With PBE+SOC, we obtain for CdMg (Fd3̄m, cubic) a density of states within about 0.2 eV of the Fermi level of 0.373 states/eV per atom and a mean Fermi velocity of 12.29 10⁵ m/s. With DFT-PBEsol, we obtain for CdZnO2 (Pmc21) (+2.25% biaxial strain in the (010) plane, other dimensions held) a mean distance to the nearest neighbour of 2.055 Å, a shortest distance from Cd to its first shell of neighbours of 2.211 Å and a longest distance from Cd to its first shell of neighbours of 2.250 Å. Calculations on an ultrathin sheet of Ga₂SeS with DFT-HSE06 yield a computed band gap of 2.96 eV. With DFT-PBE, we obtain for GePbCSn (P3m1, trigonal) (remark: doubtful) a density of states within about 0.2 eV of the Fermi level of 0.249 states/eV per atom. With DFT-r2SCAN, we obtain for Cu5NiSn2 (Pmm2) (-0.8% uniaxial strain along [010]) a density of states within about 0.2 eV of the Fermi level of 0.331 states/eV per atom. With r²SCANh, we obtain for InAl2B2N5 (R3m) a computed smallest direct gap of 2.008 eV. With DFT-PBEsol, we obtain for Ti3V2Si3 (P63/mcm) (-2% biaxial strain in the (10-10) plane) a lattice constant c of 4.793 Å, a density of 5.022 g/cm³, a mean distance to the nearest neighbour of 2.488 Å, a shortest distance from V to its first shell of neighbours of 2.397 Å, a longest distance from V to its first shell of neighbours of 2.528 Å and a strain normal to the (10-10) plane of 1.342 %. With DFT (LDA), we obtain for FeNaO₂ (R3̄m, rhombohedral) (spins alternating (11-20) planes) (remark: doubtful) a density of states within about 0.4 eV of the Fermi level of 0.713 states/eV per atom. Calculations on TaCo₃Li₂O₈ (R3̄m, rhombohedral) (+2% uniaxial strain along [0001]) with DFT-PBEsol yield a hole mass (harmonic mean over directions) of 2.411 m_e, an energy relative to the unstrained cell of 2.221 meV/atom and a uniaxial stress, positive in tension of 4.025 GPa. With PBE+D3(BJ), we obtain for KBiO2 (R-3m) a lowest optical phonon at the zone centre (negative if imaginary) of 60.88 cm⁻¹. Calculations on hcp Re (P63/mmc) (+1.5% biaxial strain in the (0001) plane) with PET-OMAD-S (machine-learned potential) yield an energy relative to the unstrained cell of 11.42 meV/atom and a mean in-plane stress, positive in tension of 8.110 GPa. Calculations on ZnPb₂S₂Te (I4mm, tetragonal) (at 3 GPa) with DFT-PBE yield a density of states within about 0.2 eV of the Fermi level of 0.212 states/eV per atom.